Calculations on ScRhSe₃ (R3c) (temperature: 600, bands: hse06, doping: 21) with Boltzmann transport at a constant relaxation time (r2SCAN's bands fitted to HSE06's, with spin-orbit coupling) yield a CRTA Seebeck coefficient α at a p-type doping level of 10²¹ cm⁻³ and 600 K of 91 μV K⁻¹, a m*_cond (p = 10²¹ cm⁻³, T = 600 K) of 1.49 m_e, a complexity factor Nv*K* for p-type doping of 10²¹ carriers/cm³ at 600 K of 1.1, a maximum p-type power factor at 600 K (τ = 10 fs) of 13.9 μW/(cm K²), a peak thermoelectric power factor (PF) for holes along the most favourable axis at 600 K with a constant relaxation time of 10 fs of 24.7 μW/(cm K²) and a ratio of the maximum p-type power factor along the best axis to the worst-axis power factor at the same carrier concentration and 600 K of 2.2.

Calculations on BaI₂ (Pa3̄) (temperature: 600, bands: hse06, doping: 21) with Boltzmann transport at a constant relaxation time (r2SCAN's bands fitted to HSE06's, with spin-orbit coupling) yield a CRTA Seebeck coefficient α at a p-type doping level of 10²¹ cm⁻³ and 600 K of 121 μV K⁻¹, a m*_cond (p = 10²¹ cm⁻³, T = 600 K) of 3.44 m_e, a complexity factor Nv*K* for p-type doping of 10²¹ carriers/cm³ at 600 K of 0.5, a maximum p-type power factor at 600 K (τ = 10 fs) of 13.8 μW/(cm K²), a peak thermoelectric power factor (PF) for holes along the most favourable axis at 600 K with a constant relaxation time of 10 fs of 13.8 μW/(cm K²) and a ratio of the maximum p-type power factor along the best axis to the worst-axis power factor at the same carrier concentration and 600 K of 1.0.

With Boltzmann transport at a constant relaxation time (r2SCAN's bands fitted to HSE06's, with spin-orbit coupling), we obtain for Mg₂Ni₃O₈ (P6₃mc) (temperature: 600, bands: hse06, doping: 21) a CRTA Seebeck coefficient α at a p-type doping level of 10²¹ cm⁻³ and 600 K of 212 μV K⁻¹, a m*_cond (p = 10²¹ cm⁻³, T = 600 K) of 6.07 m_e, a complexity factor Nv*K* for p-type doping of 10²¹ carriers/cm³ at 600 K of 0.8, a maximum p-type power factor at 600 K (τ = 10 fs) of 20.8 μW/(cm K²), a peak thermoelectric power factor (PF) for holes along the most favourable axis at 600 K with a constant relaxation time of 10 fs of 26.4 μW/(cm K²) and a ratio of the maximum p-type power factor along the best axis to the worst-axis power factor at the same carrier concentration and 600 K of 2.7.

With Boltzmann transport at a constant relaxation time (r2SCAN's bands fitted to HSE06's, with spin-orbit coupling), we obtain for CsLaTe2 (R-3m) (temperature: 600, bands: hse06, doping: 21) a CRTA Seebeck coefficient α at a p-type doping level of 10²¹ cm⁻³ and 600 K of 76 μV K⁻¹, a m*_cond (p = 10²¹ cm⁻³, T = 600 K) of 1.47 m_e, a complexity factor Nv*K* for p-type doping of 10²¹ carriers/cm³ at 600 K of 0.8, a maximum p-type power factor at 600 K (τ = 10 fs) of 11.4 μW/(cm K²), a peak thermoelectric power factor (PF) for holes along the most favourable axis at 600 K with a constant relaxation time of 10 fs of 14.2 μW/(cm K²) and a ratio of the maximum p-type power factor along the best axis to the worst-axis power factor at the same carrier concentration and 600 K of 2.7.

With Boltzmann transport at a constant relaxation time (r2SCAN's bands fitted to HSE06's, with spin-orbit coupling), we obtain for MgO₂ (Pa3̄) (temperature: 600, bands: hse06, doping: 21) a CRTA Seebeck coefficient α at a p-type doping level of 10²¹ cm⁻³ and 600 K of 247 μV K⁻¹, a m*_cond (p = 10²¹ cm⁻³, T = 600 K) of 3.82 m_e, a complexity factor Nv*K* for p-type doping of 10²¹ carriers/cm³ at 600 K of 2.6, a maximum p-type power factor at 600 K (τ = 10 fs) of 45.0 μW/(cm K²), a peak thermoelectric power factor (PF) for holes along the most favourable axis at 600 K with a constant relaxation time of 10 fs of 45.0 μW/(cm K²) and a ratio of the maximum p-type power factor along the best axis to the worst-axis power factor at the same carrier concentration and 600 K of 1.0.

With Boltzmann transport at a constant relaxation time (r2SCAN's bands fitted to HSE06's, with spin-orbit coupling), we obtain for marcasite RuP₂ (temperature: 600, bands: hse06, doping: 21) a CRTA Seebeck coefficient α at a p-type doping level of 10²¹ cm⁻³ and 600 K of 92 μV K⁻¹, a m*_cond (p = 10²¹ cm⁻³, T = 600 K) of 0.46 m_e, a complexity factor Nv*K* for p-type doping of 10²¹ carriers/cm³ at 600 K of 6.6, a maximum p-type power factor at 600 K (τ = 10 fs) of 48.7 μW/(cm K²), a peak thermoelectric power factor (PF) for holes along the most favourable axis at 600 K with a constant relaxation time of 10 fs of 84.0 μW/(cm K²) and a ratio of the maximum p-type power factor along the best axis to the worst-axis power factor at the same carrier concentration and 600 K of 2.6.

Calculations on Cs2PtTe2 (Immm) (temperature: 600, bands: hse06, doping: 21) with Boltzmann transport at a constant relaxation time (r2SCAN's bands fitted to HSE06's, with spin-orbit coupling) yield a CRTA Seebeck coefficient α at a p-type doping level of 10²¹ cm⁻³ and 600 K of 136 μV K⁻¹, a m*_cond (p = 10²¹ cm⁻³, T = 600 K) of 1.27 m_e, a complexity factor Nv*K* for p-type doping of 10²¹ carriers/cm³ at 600 K of 3.0, a maximum p-type power factor at 600 K (τ = 10 fs) of 41.1 μW/(cm K²), a peak thermoelectric power factor (PF) for holes along the most favourable axis at 600 K with a constant relaxation time of 10 fs of 90.6 μW/(cm K²) and a ratio of the maximum p-type power factor along the best axis to the worst-axis power factor at the same carrier concentration and 600 K of 26.6.

With Boltzmann transport at a constant relaxation time (r2SCAN's bands fitted to HSE06's, with spin-orbit coupling), we obtain for MgS₂ (Pa3̄) (temperature: 600, bands: hse06, doping: 21) a CRTA Seebeck coefficient α at a p-type doping level of 10²¹ cm⁻³ and 600 K of 137 μV K⁻¹, a m*_cond (p = 10²¹ cm⁻³, T = 600 K) of 1.10 m_e, a complexity factor Nv*K* for p-type doping of 10²¹ carriers/cm³ at 600 K of 3.8, a maximum p-type power factor at 600 K (τ = 10 fs) of 48.7 μW/(cm K²), a peak thermoelectric power factor (PF) for holes along the most favourable axis at 600 K with a constant relaxation time of 10 fs of 48.7 μW/(cm K²) and a ratio of the maximum p-type power factor along the best axis to the worst-axis power factor at the same carrier concentration and 600 K of 1.0.

With Boltzmann transport at a constant relaxation time (r2SCAN's bands fitted to HSE06's, with spin-orbit coupling), we obtain for AuOCl (R-3) (temperature: 600, bands: hse06, doping: 21) a CRTA Seebeck coefficient α at a p-type doping level of 10²¹ cm⁻³ and 600 K of 269 μV K⁻¹, a m*_cond (p = 10²¹ cm⁻³, T = 600 K) of 30.55 m_e, a complexity factor Nv*K* for p-type doping of 10²¹ carriers/cm³ at 600 K of 0.1, a maximum p-type power factor at 600 K (τ = 10 fs) of 6.7 μW/(cm K²), a peak thermoelectric power factor (PF) for holes along the most favourable axis at 600 K with a constant relaxation time of 10 fs of 9.3 μW/(cm K²) and a ratio of the maximum p-type power factor along the best axis to the worst-axis power factor at the same carrier concentration and 600 K of 1.7.

Calculations on delafossite AgAlO₂ (R3̄m) (temperature: 600, bands: hse06, doping: 21) with Boltzmann transport at a constant relaxation time (r2SCAN's bands fitted to HSE06's, with spin-orbit coupling) yield a CRTA Seebeck coefficient α at a p-type doping level of 10²¹ cm⁻³ and 600 K of 223 μV K⁻¹, a m*_cond (p = 10²¹ cm⁻³, T = 600 K) of 1.39 m_e, a complexity factor Nv*K* for p-type doping of 10²¹ carriers/cm³ at 600 K of 8.6, a maximum p-type power factor at 600 K (τ = 10 fs) of 100.9 μW/(cm K²), a peak thermoelectric power factor (PF) for holes along the most favourable axis at 600 K with a constant relaxation time of 10 fs of 113.1 μW/(cm K²) and a ratio of the maximum p-type power factor along the best axis to the worst-axis power factor at the same carrier concentration and 600 K of 1.5.

With Boltzmann transport at a constant relaxation time (r2SCAN's bands fitted to HSE06's, with spin-orbit coupling), we obtain for BaSr2PbTe4 (Cmmm) (temperature: 600, bands: hse06, doping: 21) a CRTA Seebeck coefficient α at a p-type doping level of 10²¹ cm⁻³ and 600 K of 139 μV K⁻¹, a m*_cond (p = 10²¹ cm⁻³, T = 600 K) of 1.78 m_e, a complexity factor Nv*K* for p-type doping of 10²¹ carriers/cm³ at 600 K of 1.9, a maximum p-type power factor at 600 K (τ = 10 fs) of 31.0 μW/(cm K²), a peak thermoelectric power factor (PF) for holes along the most favourable axis at 600 K with a constant relaxation time of 10 fs of 35.4 μW/(cm K²) and a ratio of the maximum p-type power factor along the best axis to the worst-axis power factor at the same carrier concentration and 600 K of 1.3.

Calculations on As₂S₃ (P3₁) (temperature: 600, bands: hse06, doping: 21) with Boltzmann transport at a constant relaxation time (r2SCAN's bands fitted to HSE06's, with spin-orbit coupling) yield a CRTA Seebeck coefficient α at a p-type doping level of 10²¹ cm⁻³ and 600 K of 33 μV K⁻¹, a m*_cond (p = 10²¹ cm⁻³, T = 600 K) of 1.09 m_e, a complexity factor Nv*K* for p-type doping of 10²¹ carriers/cm³ at 600 K of 0.4, a maximum p-type power factor at 600 K (τ = 10 fs) of 10.9 μW/(cm K²), a peak thermoelectric power factor (PF) for holes along the most favourable axis at 600 K with a constant relaxation time of 10 fs of 19.9 μW/(cm K²) and a ratio of the maximum p-type power factor along the best axis to the worst-axis power factor at the same carrier concentration and 600 K of 3.2.

Calculations on Cs2Te2 (Pbam) (temperature: 600, bands: hse06, doping: 21) with Boltzmann transport at a constant relaxation time (r2SCAN's bands fitted to HSE06's, with spin-orbit coupling) yield a CRTA Seebeck coefficient α at a p-type doping level of 10²¹ cm⁻³ and 600 K of 132 μV K⁻¹, a m*_cond (p = 10²¹ cm⁻³, T = 600 K) of 2.34 m_e, a complexity factor Nv*K* for p-type doping of 10²¹ carriers/cm³ at 600 K of 1.1, a maximum p-type power factor at 600 K (τ = 10 fs) of 21.0 μW/(cm K²), a peak thermoelectric power factor (PF) for holes along the most favourable axis at 600 K with a constant relaxation time of 10 fs of 41.1 μW/(cm K²) and a ratio of the maximum p-type power factor along the best axis to the worst-axis power factor at the same carrier concentration and 600 K of 10.6.

Calculations on KSbS₂ (C2/c) (temperature: 600, bands: hse06, doping: 21) with Boltzmann transport at a constant relaxation time (r2SCAN's bands fitted to HSE06's, with spin-orbit coupling) yield a CRTA Seebeck coefficient α at a p-type doping level of 10²¹ cm⁻³ and 600 K of 84 μV K⁻¹, a m*_cond (p = 10²¹ cm⁻³, T = 600 K) of 1.54 m_e, a complexity factor Nv*K* for p-type doping of 10²¹ carriers/cm³ at 600 K of 0.9, a maximum p-type power factor at 600 K (τ = 10 fs) of 12.4 μW/(cm K²), a peak thermoelectric power factor (PF) for holes along the most favourable axis at 600 K with a constant relaxation time of 10 fs of 28.8 μW/(cm K²) and a ratio of the maximum p-type power factor along the best axis to the worst-axis power factor at the same carrier concentration and 600 K of 7.0.

With Boltzmann transport at a constant relaxation time (r2SCAN's bands fitted to HSE06's, with spin-orbit coupling), we obtain for GeSi₂ (R3̄) (temperature: 600, bands: hse06, doping: 21) a CRTA Seebeck coefficient α at a p-type doping level of 10²¹ cm⁻³ and 600 K of 41 μV K⁻¹, a m*_cond (p = 10²¹ cm⁻³, T = 600 K) of 0.71 m_e, a complexity factor Nv*K* for p-type doping of 10²¹ carriers/cm³ at 600 K of 1.0, a maximum p-type power factor at 600 K (τ = 10 fs) of 17.6 μW/(cm K²), a peak thermoelectric power factor (PF) for holes along the most favourable axis at 600 K with a constant relaxation time of 10 fs of 30.1 μW/(cm K²) and a ratio of the maximum p-type power factor along the best axis to the worst-axis power factor at the same carrier concentration and 600 K of 2.7.

Calculations on Rh3IrP4Te4 (R3) (temperature: 600, bands: hse06, doping: 21) with Boltzmann transport at a constant relaxation time (r2SCAN's bands fitted to HSE06's, with spin-orbit coupling) yield a CRTA Seebeck coefficient α at a p-type doping level of 10²¹ cm⁻³ and 600 K of 80 μV K⁻¹, a m*_cond (p = 10²¹ cm⁻³, T = 600 K) of 0.51 m_e, a complexity factor Nv*K* for p-type doping of 10²¹ carriers/cm³ at 600 K of 4.6, a maximum p-type power factor at 600 K (τ = 10 fs) of 46.9 μW/(cm K²), a peak thermoelectric power factor (PF) for holes along the most favourable axis at 600 K with a constant relaxation time of 10 fs of 47.7 μW/(cm K²) and a ratio of the maximum p-type power factor along the best axis to the worst-axis power factor at the same carrier concentration and 600 K of 1.1.

Calculations on MgCuAs (I-4c2) (temperature: 600, bands: hse06, doping: 21) with Boltzmann transport at a constant relaxation time (r2SCAN's bands fitted to HSE06's, with spin-orbit coupling) yield a CRTA Seebeck coefficient α at a p-type doping level of 10²¹ cm⁻³ and 600 K of 94 μV K⁻¹, a m*_cond (p = 10²¹ cm⁻³, T = 600 K) of 0.51 m_e, a complexity factor Nv*K* for p-type doping of 10²¹ carriers/cm³ at 600 K of 5.9, a maximum p-type power factor at 600 K (τ = 10 fs) of 57.7 μW/(cm K²), a peak thermoelectric power factor (PF) for holes along the most favourable axis at 600 K with a constant relaxation time of 10 fs of 60.8 μW/(cm K²) and a ratio of the maximum p-type power factor along the best axis to the worst-axis power factor at the same carrier concentration and 600 K of 1.1.

With Boltzmann transport at a constant relaxation time (r2SCAN's bands fitted to HSE06's, with spin-orbit coupling), we obtain for LiCuSc2O2Se2 (P-4m2) (temperature: 600, bands: hse06, doping: 21) a CRTA Seebeck coefficient α at a p-type doping level of 10²¹ cm⁻³ and 600 K of 145 μV K⁻¹, a m*_cond (p = 10²¹ cm⁻³, T = 600 K) of 0.82 m_e, a complexity factor Nv*K* for p-type doping of 10²¹ carriers/cm³ at 600 K of 6.7, a maximum p-type power factor at 600 K (τ = 10 fs) of 73.3 μW/(cm K²), a peak thermoelectric power factor (PF) for holes along the most favourable axis at 600 K with a constant relaxation time of 10 fs of 110.3 μW/(cm K²) and a ratio of the maximum p-type power factor along the best axis to the worst-axis power factor at the same carrier concentration and 600 K of 52.7.